{"formula": "SiGe", "sg": "Pmma", "case": "-1% biaxial strain in the (001) plane", "xc": "PBEsol", "theoretical lowest direct bandgap [eV]": 0.505}
{"formula": "3R-CuRhO2", "xc": "vdW-DF-cx", "theoretical lowest direct bandgap [eV]": 0.951}